HfZr2CN2 (I4/mmm) by DFT-PBEsol => heat of formation -1.65 eV atom⁻¹
layered LiMoO2 (R-3m) by DFT-PBEsol => heat of formation -1.94 eV atom⁻¹
HfTiInAl (I4/mmm) by PET-OMAD-S (machine-learned potential) => heat of formation -0.31 eV atom⁻¹
In3Al2N2P3 (Imm2) by PET-OMAD-S (machine-learned potential) => heat of formation -0.25 eV atom⁻¹
Ba2CuSi3 (Fmmm) by DFT (LDA) (remark: doubtful: it includes the strain energy of another functional's geometry) => heat of formation -0.46 eV atom⁻¹
Co3Cu3Ni2 (P2/m) by DFT-r2SCAN (remark: doubtful: it includes the strain energy of another functional's geometry) => heat of formation 0.10 eV atom⁻¹
Sn2HgBi2 (P4/mbm) by PET-OMat-S (machine-learned potential) => heat of formation 0.10 eV atom⁻¹
HfZr2Se2Te4 (Cm), two-dimensional (2D) nanosheet, number of layers: 1 by r2SCAN+D3(BJ) => heat of formation -1.11 eV atom⁻¹